At the HSE level, SnBNSe (P21, No. 4) shows a computed least direct gap of 1.97 eV. According to r²SCAN, Ac8Sn4O3 (Pmm2, No. 25) has a volume of 31.7 Å³/atom. According to a calculation of effective masses (r²SCAN on HSE06's structure, without spin-orbit coupling), Sn2OF2 (C2/m, No. 12) has a distance from the electrons' edge to the other spin's of 0.00 eV, an electrons' distance to the next band at their edge of 0.47 eV, a holes' least distance to the next band, among the states near their edge of 0.26 eV, a hole mass in the lightest direction of 0.86 mₑ, a hole mass in the heaviest direction of 5.09 mₑ and a distance from the holes' edge to the other spin's of 0.00 eV. According to r²SCAN, PtAu3H (P3m1, No. 156) has a root-mean-square Fermi velocity of 11.68 10⁵ m/s, a plasma frequency along a of 8.23 eV, a plasma frequency along b of 8.23 eV and a plasma frequency along c of 6.99 eV. At the the bands' velocities (r²SCAN, with PBEsol's spin-orbit correction) level, ScZr4Os5 (P4/m, No. 83) shows a plasma energy in r2SCAN of 4.70 eV. According to r²SCAN+U, Cu8ZnCoTa6O24 (R-3, No. 148) (remark: without scattering by spins) has a lattice thermal conductivity along a at 300 K by the Boltzmann equation in r2SCAN+U of 2.11 W/(m K), a lattice thermal conductivity along b at 300 K by the Boltzmann equation in r2SCAN+U of 2.11 W/(m K), a lattice thermal conductivity along c at 300 K by the Boltzmann equation in r2SCAN+U of 2.30 W/(m K), a lattice thermal conductivity in its best direction at 300 K by the Boltzmann equation in r2SCAN+U of 2.30 W/(m K) and a mean lattice thermal conductivity with one isotope of each element at 300 K by the Boltzmann equation in r2SCAN+U of 2.18 W/(m K). At the HSE level, CuAl3P2Se2 (P-4m2, No. 115) shows a computed least direct gap of 1.89 eV and a computed band gap with spin-orbit coupling of 1.85 eV. According to r²SCAN+rVV10, the (110) surface of TlGeTe2 (Pbam) has a surface energy of 0.21 J/m2.